Simulation summary

Compound; Symmetry; System; Theory; Remark; Result
a-InGaZnO (In:Ga:Zn = 1:2:1); -; "O atom (bonded to 2 In, 1 Ga and 1 Zn; 3.20 Å from the defect) at an O vacancy holding two H (charge +2; as one H on metal and a hydroxyl; the missing O was bonded to 1 In, 1 Ga and 1 Zn; nearest metals Zn at 1.9 Å, Ga at 2.1 Å, In at 2.9 Å, Ga at 3.3 Å and Ga at 3.3 Å)"; LAK on r2SCAN geometries; "such values missed their lab check; a learned potential made the glass"; ¹⁷O quadrupole coupling constant (C_Q) -3.43 MHz
a-InGaZnO (In:Ga:Zn = 3:2:1); -; "In atom (with a share of the trapped electrons; neighbours O at 2.17, 2.18, 2.18 and 2.33 Å; nearest metal Ga at 2.68 Å; 1.81 Å from the defect) at an O vacancy (charge 0; the missing O was bonded to 1 In, 2 Ga and 1 Zn; nearest metals Ga at 1.8 Å, In at 1.8 Å, Zn at 2.5 Å, Ga at 2.5 Å and Ga at 3.5 Å)"; HSE06 ΔSCF on r2SCAN geometries; "not checked against measurements; a learned potential made the glass"; In 3d BE shift vs. mean In BE of the defect-free film -0.09 eV
clean monoclinic ZrO2(001); -; ordered monolayer of the sulfonic acid C10H5F17O3S (R-SO3H → RSO3* + H*, R = 1H,1H,2H,2H-perfluorodecyl, H* on a surface anion), 3.73 molecules per nm², 1 per cell; rev-vdW-DF2; "not checked against measurements; the surface may rebuild to a lower form"; "average reaction energy per adsorbate (uncoated surface and gas as reference, negative = favourable) -3.40 eV; monolayer formation energy per unit area from the uncoated surface and the gas (negative if favourable) -12.7 eV/nm²"
Ga-Zn-O in the amorphous phase (Ga:Zn at. ratio 1:2); -; "Zn atom (bonded to 4 O; 3.45 Å from the defect) at an O vacancy holding two H (charge +2; as one H on metal and a hydroxyl; the missing O was bonded to 4 Zn; nearest metals Zn at 1.8 Å, Zn at 1.9 Å, Zn at 2.1 Å, Zn at 2.4 Å and Zn at 3.4 Å)"; DFT (r2SCAN); "not checked against measurements; a learned potential made the glass; without the cell's charged background, about 0.2 eV higher per unit of positive charge; with the core hole its sign may differ"; "initial-state zinc 1s core-electron binding energy minus its mean value in the film without defects 0.28 eV; Zn 1s binding energy shift in the initial-state approximation, relative to the same atom without the defect 0.37 eV"
the gas-phase dissociation MgH(NEt2) → Mg(NEt2) + H; -; -; PBE0-D3(BJ)//ωB97X-D3(BJ); not checked against measurements; BDE at 0 K 2.83 eV
3-atom In cluster on the bare TiC(100) surface; -; unreacted with the surface; r2SCAN+rVV10; this method missed its lab check; heaped or upright minus flat-lying energy difference 0.81 eV
TiO2:Dy,F (α-PbO2 structure, 1 Dy_Ti and 1 F_O per cell of 16 f.u.); -; lowest arrangement found, stress-free; DFT (PBEsol); "the same calculation in r2SCAN+rVV10 missed its lab check; the rutile cell can't hold a distortion that may lower it; these methods wrongly put other TiO2 phases below rutile; the α-PbO2-type cell's phonons weren't tested"; total energy with respect to the rutile phase -34.8 meV per formula unit
bare Cu2O(111); -; C atom (bonded to H, O and 2 C) of intact adsorbed iPrOH, coverage 0.81 per nm²; r2SCAN ΔSCF on r2SCAN+rVV10 geometries; "its lab check passed, but had no case like this; another termination may be more stable; the surface is metastable, as it has a lower form; includes a rearrangement of the slab; less sure, as electrons probably drifted into a level that the hole pulls down"; C 1s binding energy (referenced to the vacuum level of the adsorbate-free surface, calibrated to one measured line) 292.24 eV
CH2OH on Ru(0001) with 1.3 DMBD nm⁻² preadsorbed; -; 1.59 nm² cell, dmbd: 2,3-dimethylbutadiene; r2SCAN+rVV10//rev-vdW-DF2; "the same calculation in rev-vdW-DF2 missed its lab check on clean surfaces; the clean surface's cell may differ in width"; E_ads − E_ads(clean surface), positive if weaker 0.18 eV
4H-SiC; P63mc; Mg on Si's site next to vanadium (V, which isn't a vacancy) on Si's site, 4H polytype, charge -2, C1 symmetry, local vibrational mode: the 2nd highest of 4, mostly of atoms other than the defect's Mg, in a phonon gap; DFT (r2SCAN); its lab check passed, but had no case like this; ²⁴Mg → ²⁶Mg isotope shift of the harmonic frequency (defect Mg atom substituted) -1.6 cm^-1
gas-phase addition MoO2(acac)2 + Si2H6 → MoO(SiH3O)(SiH3)(acac)2; -; acac: acetylacetonate; transition-state theory with Eckart tunneling on PW6B95-D3(BJ)//ωB97X-D3(BJ); "not checked against measurements; a lower saddle may exist; may be far slower at low pressure"; "log10 of the high-pressure-limit rate constant (cm³ molecule⁻¹ s⁻¹) at 100 °C -37.3; log10 of the high-pressure-limit rate constant (cm³ molecule⁻¹ s⁻¹) at 200 °C -32.8; log10 of the high-pressure-limit rate constant (cm³ molecule⁻¹ s⁻¹) at 300 °C -29.9; log10 of the high-pressure-limit rate constant (cm³ molecule⁻¹ s⁻¹) at 400 °C -27.8"
(101) surface of α-cristobalite SiO2 with 4.9 Q³ silanols/nm²; -; band of the O-H stretch of OH bonded to Hf and Si (one mode per cell) at the reacting site after the step Hf-O-H* + Zr(NMe2)4 → Hf-O-Zr(NMe2)3* + HNMe2 (earlier: HfCl4 binds at O-H and loses Cl as HCl, then H2O replaces the grafted group's Cl with OH, releasing HCl (three times)), 1.6 nm² cell; r2SCAN+rVV10; "not checked against measurements; the product may have lower forms"; I_IR per cell (E ⊥ surface) 16 km/mol
Ga-Zn-O in the amorphous phase (Ga:Zn at. ratio 1:1); -; Ga atom (bonded to 5 O at 1.86 to 2.11 Å), defect-free, quenched sample 7; DFT (r2SCAN); "such values missed their lab check; a learned potential made the glass"; "nuclear quadrupole coupling constant C_Q of ⁷¹Ga 16.8 MHz; quadrupolar asymmetry 0.73"
β-gallium oxide; -; Te_O center, charge +1, spin 1/2, on the O site with 3 Ga at a mean 1.91 Å, about Cs symmetry, nucleus: O with 3 Ga at 1.85 to 1.94 Å, 3.26 Å from the atom with the most spin, mean of 2 alike; r2SCAN on HSE06 geometries; this charge is never the stable one; "¹⁷O quadrupolar coupling constant C_Q 6.60 MHz; Voronoi atomic spin population ρ 0.033 electrons"
Ni; Fm-3m; step along [011] on the (100) surface, unreconstructed, one layer high, from the vicinal (11 -1 1) surface with terraces 13.5 Å wide, for the Ni atom with 7 neighbours within 2.94 Å; DFT (PBEsol); -; "outward displacement from the bulk position normal to the vicinal surface -0.11 angstrom; mean bond-length relaxation (d − d_bulk)/d_bulk -1.9 %; ε_d − E_F (occupied states only) -1.67 eV; on-site magnetic moment m 0.74 μB"
the reaction HCOOH* → COOH* + H* on Mo(321) precovered with 1.8 acac per nm²; -; 1.67 nm² cell, acac: acetylacetonate; r2SCAN+rVV10//rev-vdW-DF2; "the same calculation in rev-vdW-DF2 missed its lab check on clean surfaces' barriers; the layer has a lower arrangement that the search missed; the clean surface's cell may differ in width"; ΔE_TS relative to the clean surface (gas-phase reference for both) -0.09 eV
ordered Hf0.5Zr0.5O2; Pc, No. 7; S_O center, on the O site with 2 Hf + 1 Zr neighbours at a mean 2.11 Å, net spin 1 μB at charge +1 and 0 μB at charge 0; HISS; "one charge is never the lowest (negative U); such values missed their lab check"; PL FWHM (0 K, electron capture, initial charge +1) 0.51 eV
amorphous InGaZnO4 (a-InGaZnO4); -; "O atom (bonded to 3 In and 1 Ga; 3.38 Å from the defect) at an O vacancy holding one H (charge -1; as H on metal; the missing O was bonded to 1 In, 2 Ga and 1 Zn; nearest metals Ga at 1.5 Å, Zn at 1.7 Å, In at 2.4 Å, Ga at 2.5 Å and Ga at 2.9 Å)"; LAK on r2SCAN geometries; "such values missed their lab check; a learned potential made the glass; it may ionize in a larger cell; metals trap two of the electrons, and in HSE06 such forms are almost never as stable as charge +1"; ¹⁷O quadrupole coupling constant (C_Q) 2.63 MHz
adsorbed-state conversion of Hf(NH3)Br3 into Hf(HBr)(NH2)Br2 on (100)-oriented HfN with hafnium/nitrogen surface termination; -; -; r2SCAN+rVV10//rev-vdW-DF2; "this method puts whole depositions too far uphill; a structure isn't fully relaxed; a bond is so stretched that an adsorbate may be little more than its pieces"; reaction energy for separately adsorbed reactants and products 1.07 eV
cubic Y2O3; Ia-3; Zn on Y's site, charge 0, spin 1/2, on the Y site with 6 O at a mean 2.28 Å, about C1 symmetry, nucleus: O with 1 Zn at 2.21 Å and 3 Y at 2.26 to 2.35 Å, 3.08 Å from the atom with the most spin, mean of 2 alike; hybrid DFT (HSE06); a lower, rearranged state exists; l = 1 component of the spin population in the atom's PAW sphere 0.026 electrons
hydroxylated monoclinic HfO2(-111), with 2.3 terminal OH and 2.3 bridging OH per nm²; -; "band of the bend of CH bonded to two C and Ru (the 6th highest in wavenumber of 6 such; 5 modes per cell) at the reacting site after the step O-H* + RuCp2 → O-Ru(C5H5)* + CpH, 1.3 nm² cell"; r2SCAN+rVV10; "not checked against measurements; the product may have lower forms"; I_IR per cell (E ⊥ surface) 40 km/mol
Ga-Zn-O in the amorphous phase (Ga:Zn at. ratio 1:5); -; "O atom (bonded to 3 Zn; to 1 Ga and 3 Zn without the defect; 1.99 Å from the defect) at an O vacancy (charge +2; the missing O was bonded to 1 Ga and 2 Zn; nearest metals Zn at 1.8 Å, Zn at 1.8 Å, Ga at 2.9 Å, Zn at 3.1 Å and Zn at 3.5 Å)"; LAK on r2SCAN geometries; "such values missed their lab check; a learned potential made the glass"; ¹⁷O quadrupole coupling constant (C_Q) 3.48 MHz
SiO2 on GaN(1-100); -; "O atom (bonded to 2 Si at 1.59 to 1.65 Å with an angle of 129°; 3.9 Å from the defect's centre; 3.3 Å into the amorphous SiO2 from the interface) at an N vacancy (charge +3; 0.6 Å into the GaN from the interface) in a stack"; HSE06 ΔSCF; "atoms' shifts narrowly missed their lab check; one small model of the interface; includes a wider rearrangement of the stack; atoms move off their sites; not converged with the cell's size"; O 1s BE shift (reference: mean peak position inside the amorphous SiO2, defect absent) 3.18 eV
H interstitial in amorphous In-Sn-O (In:Sn = 9:1); -; mean over samples; HISS; "a learned potential made the glass; the activation energy is too high, to judge by measurements on In-Ga-Zn oxides"; percolation barrier for migration, referenced to the deepest site, charge +1 1.33 eV